Simulation summary

formula	symmetry	system	observed	theory	remark	result
R-Nb2O5	C2/m	(010) surface, 5.7 Å film	Nb2O5 (phase not stated): band gap = 3.4 eV (n-type)	r2SCAN meta-GGA	-	calculated bandgap energy 2.9 eV
AtCl3	Cmc2_1, orthorhombic	-	-	HSE06+D3(BJ)	doubtful: it relaxed to a cell whose proportions differ from the given one's by over 8%	E_f -0.5 eV per atom
YScCTe	P6_3mc, hexagonal	(11-20) surface, 3.7 Å thick	-	PET-OMAD-S (machine-learned potential)	-	surface energy per unit area 0.8 J/m2
intermetallic Mg5In4Ga	P4/mmm, tetragonal	neutral Ga-site vacancy, 40-atom simulation cell	-	r2SCAN meta-GGA	-	near-Fermi-level density of states (DOS, window half-width ≈ 0.4 eV) 0.382 states/eV per atom
Ti4AuGaC2 (titanium gold gallium carbide)	P-6m2, hexagonal	(11-20) surface, 6.1 Å thick	-	r2SCAN meta-GGA	-	near-Fermi-level density of states (DOS, window half-width ≈ 0.2 eV) 0.585 states/eV per atom
Hf6C3N2O	C2/m, monoclinic	(100) surface, 13.7 Å thick	-	r2SCAN meta-GGA	-	average nearest-neighbour interatomic distance 2.213 angstrom; slab thickness between the outermost nuclei 11.55 angstrom; closest atom–atom distance 2.124 angstrom
intermetallic SrPtZn	Pnma, orthorhombic	-	-	r2SCAN meta-GGA	-	near-Fermi-level density of states (DOS, window half-width ≈ 0.4 eV) 0.331 states/eV per atom
SrVP2O8	C2/m, monoclinic	neutral O-site vacancy (site 3 of 3), 48-atom simulation cell	-	DFT (PBEsol)	-	total spin moment per cell 4 μ_B; largest on-site spin moment 0.835 μ_B
intermetallic AgAl3	P4/nmm, tetragonal	(100) surface, 12.9 Å thick	-	HLE17	-	E_vac − EF 4.7 eV
AuSn5Sb4 (gold tin antimonide)	I4/mmm, tetragonal	-	-	r2SCAN meta-GGA	-	average volume per atom 28 Å^3/atom
intermetallic TaRu	-	slab model of the (010) surface, roughly 10 Å in thickness, outermost Ru sites occupied by Co	-	DFT (PBEsol)	-	E_vac − EF 5.0 eV
A15 Mo3Al	Pm-3n, cubic	-	-	HSE06 hybrid DFT	-	near-Fermi-level density of states (DOS, window half-width ≈ 0.4 eV) 0.364 states/eV per atom